VSe$_2$ (vanadium diselenide) (Cmce, No. 64) by v2-sregTM -> net magnetic moment μ 0.33 μB per atom
CrAl, (110) surface slab, thickness of about 11 Å, with substitution of the outermost Al by Zn by GGA-PBEsol (remark: doubtful) -> net magnetic moment μ 0.23 μB per atom